Q: What does HSE06 on r2SCAN+rVV10 geometries give for polar orthorhombic (Pca21) Hf0.5Zr0.5O2 with Ca on 6.25% of the cation sites and compensating vacancies on 3.12% of the O sites (clamped to the polar phase's (001) plane at -2% biaxial strain, in its own lowest orientation, one quasi-random Hf15Zr15Ca2O62 cell) (remark: not checked against measurements)?
A: The HOMO energy relative to the polar Pca2_1 film, anion-aligned is -0.04 eV and the anion-aligned conduction band edge, with the polar Pca21 film's conduction band edge as zero is -0.07 eV.

Task: estimate the HSE06 at r2SCAN's lattice result for the C_i defect in cubic carbon (space group Fd-3m) (Cs geometry, charge q = -2) (remark: the structure may be metastable in r2SCAN).
Answer: length of the defect's shortest C-C bond 1.334 Å

Q: What does DD-PBE0 on HSE06 geometries give for the (Pt_Si–S_Si) defect complex in diamond cubic silicon (space group Fd-3m) (charge -1, spin 1/2, about Cs symmetry, nucleus: Si with 4 Si at 2.36 to 2.37 Å, 5.96 Å from the atom with the most spin, mean of 2 alike) (remark: this charge is never the stable one; the isotropic part lacks core polarization)?
A: The A_iso(²⁹Si) is -29.3 MHz and the ²⁹Si dipolar hyperfine coupling T (A∥ = a_iso + 2T) is -3.84 MHz.

Q: What does rev-vdW-DF2//r2SCAN+rVV10 give for the reaction 1/2 Br2(g) → Br(surface) on Br adsorbed on clean Pd(111), coverage 1.3 nm⁻² (0.79 nm² slab cell) (remark: r2SCAN+rVV10 missed its lab check; its electronic state is in doubt; r2SCAN+rVV10's magnetism here may be an artefact)?
A: The cumulative average reaction energy up to this coverage, starting from zero is -1.88 eV.